Simulation summary

Q: What does MVS give for the (100) surface of RhPt8Pd2 in C2/m (20.3 Å film)?
A: The DOS near E<sub>F</sub> (about ±0.2 eV) is 1.614 states/eV per atom.

Task: estimate the SG4 result for Ba<sub>2</sub>In<sub>6</sub>Sn in P-3m1.
Answer: DOS near E<sub>F</sub> (about ±0.2 eV) 0.559 states/eV per atom

Q: What does DFT (PBEsol) give for the NiCuAl<sub>2</sub> (110) surface in Fm-3m (thickness t = 6.2 Å) (remark: doubtful)?
A: The DOS near E<sub>F</sub> (about ±0.2 eV) is 0.442 states/eV per atom.

Task: estimate the r²SCAN+D3(BJ) result for a free-standing 2D crystal of TiSnTaS<sub>6</sub> in Cm (1-layer-thick film).
Answer: DOS near E<sub>F</sub> (about ±0.2 eV) 0.286 states/eV per atom